First-principles data

Within r²SCAN+rVV10, ZrTaV2Se6 (P21) (remark: the magnetic order is undecided) is found to have a magnetic moment per atom of 0.29 μ_B/atom.

MnFe2CoB4 (Pm) was studied in DFT-r2SCAN, where its magnetic moment per atom equals 0.00 μ_B/atom.

Ti5CrB9 (Cmcm) was studied in DFT-r2SCAN, where its magnetic moment per atom equals 0.00 μ_B/atom.

ZnBeWMoN4 (Pm) was studied in DFT-r2SCAN, where its magnetic moment per atom equals 0.00 μ_B/atom.

Na4WSe4S (P-1) was studied in DFT-r2SCAN, where its magnetic moment per atom equals 0.00 μ_B/atom.

Hf3N4 (C2/m) was studied in DFT-r2SCAN, where its magnetic moment per atom equals 0.00 μ_B/atom.

Within r²SCAN+U, Na2GaMoO4 (R-3m) is found to have a magnetic moment per atom of 0.00 μ_B/atom.

Within r²SCAN+rVV10, AlTiS3 (P-3m1) (remark: the magnetic order is undecided) is found to have a magnetic moment per atom of 0.00 μ_B/atom.

Within DFT (LDA), CuBi (P3) is found to have a magnetic moment per atom of 0.00 μ_B/atom.

Cs45Ti3O28 (R3) was studied in r²SCAN+U (remark: the magnetic order is undecided), where its magnetic moment per atom equals 0.01 μ_B/atom.

Within vdW-DF3-opt2, LiSr2BiTe (P4/nmm) is found to have a magnetic moment per atom of 0.00 μ_B/atom.

Sr3Tm2Si5 (P21/m) was studied in DFT-r2SCAN (remark: 4f moments left out), where its magnetic moment per atom equals 0.00 μ_B/atom.

Within r²SCAN+U, BeTi11O20 (P-1) is found to have a magnetic moment per atom of 0.00 μ_B/atom.

Ca10Al6Si13N30 (P1) was studied in DFT-r2SCAN, where its magnetic moment per atom equals 0.00 μ_B/atom.

Within DFT-r2SCAN, IrAg (P4/nmm) is found to have a magnetic moment per atom of 0.00 μ_B/atom.

Within DFT-r2SCAN, Ta3N2 (C2/m) is found to have a magnetic moment per atom of 0.00 μ_B/atom.